{"compound": "monoclinic intermetallic Ba3Ag2Sn2", "space_group": "C2/m", "method": "DFT (r2SCAN)", "Fermi-level density of states [per eV per atom]": 0.57}